First-principles data

| compound | space group | system | method | remark | result |
|---|---|---|---|---|---|
| Ti₂MnFeIr₂Al₂ | P4̄m2 | on the lattice of Hf2MnFeIr2Al2 | r²SCAN+rVV10 | doubtful | mL (most magnetic element) 0.042 μ_B |
| Mn3Si | Fm-3m | - | DFT (PBEsol) | doubtful | mL (most magnetic element) 0.011 μ_B |
| Lu₂IrCo | P4/mmm | - | DFT (PBEsol) | - | mL (most magnetic element) 0.032 μ_B |
| inverse Heusler Fe₂CoGe | - | -2% biaxial strain in the (110) plane | DFT (PBEsol) | - | mL (most magnetic element) 0.033 μ_B; E_strained − E_unstrained 12.34 meV atom⁻¹; mean in-plane normal stress in the tension-positive convention -9.141 GPa |